Crystal & Space group & System & Functional & Remark & Result \\
\hline
rhombohedral CsBrI6 & R-3m, no. 166 & - & DD-RSH-CAM & doubtful & extinction coefficient k at 589 nm 0.000 \\
tetragonal ordered NiVSi1.5Ge0.5 & P4mm, no. 99 & - & r²SCAN & - & calculated density 6.421 g/cm^3; average nearest-neighbor distance ⟨d_NN⟩ 2.518 Å; a-axis length 2.624 Å; c lattice constant 14.13 Å; average V-site bond length (14 nearest neighbors) 2.773 Å \\
Ga2Al4Sb5P & P3m1 & - & GW (G₀W₀@HSE06) & - & calculated minimum direct energy gap 0.899 eV; median optical transition energy 4.506 eV \\
hexagonal ordered Ta0.5Nb0.5Pd3 & P-6m2, no. 187 & biaxially strained by -2% in the (11-20) plane & HSEsol+SOC & - & DOS near E_F (about ±0.2 eV) 0.388 states/eV per atom \\
orthorhombic ordered SnSe0.5Te0.5 & Pmn2_1, no. 31 & uniaxial [100] strain of +1.6% & LDA & - & directional harmonic mean hole mass ⟨1/m_h*⟩⁻¹ 0.213 m0 \\
orthorhombic Cu3Co & Cmmm, no. 65 & - & LDA & - & compression modulus 206 GPa \\
ZrNi2In3 & P6/mmm & - & vdW-DF2 & - & DOS near E_F (about ±0.2 eV) 0.686 states/eV per atom \\
orthorhombic NiRu3 & Imm2, no. 44 & - & HSE03 & - & minimum optical phonon frequency ω_min at the Γ point (imaginary modes negative) 151.9 cm-1 \\
MoRuSi & P-6m2 & - & RPA@r2SCAN & - & formation energy -0.30 eV atom⁻¹ \\
orthorhombic In2GaB2P4N & Imm2, no. 44 & - & r²SCAN & - & calculated density 4.670 g/cm^3; average nearest-neighbor distance ⟨d_NN⟩ 2.010 Å; a-axis length 3.543 Å; lattice constant b 18.05 Å; c lattice constant 5.104 Å; average In-site bond length (4 nearest neighbors) 2.487 Å \\
SrPb2Sb2 & R-3m & - & MACE-MPA-0 (machine-learned potential) & - & elastic stiffness coefficient c44 7.58 GPa; ν_H 0.289; speed of sound (longitudinal, polycrystalline) 2.026 km s⁻¹; v_t (polycrystal) 1.103 km s⁻¹; Debye temperature (elastic) 110.1 K \\
LiMgPtPb & F-43m & - & MACE-MPA-0 (machine-learned potential) & - & formation energy -0.48 eV atom⁻¹ \\